Simulation summary

- dissociative electron attachment to gas-phase MoCl(CO) producing MoCl⁻ and CO: PBE0-D3(BJ)//ωB97X-D3(BJ) (remark: not checked against measurements; a ground state's spin is unsure) thermochemical threshold E_th(0 K) 0.44 eV
- gas-phase ion-pair dissociation e⁻ + MoO₂F₂ → MoOF₂⁺ + O⁻ + e⁻: PBE0-D3(BJ)//ωB97X-D3(BJ) (remark: not checked against measurements) thermochemical threshold E_th(0 K) 14.35 eV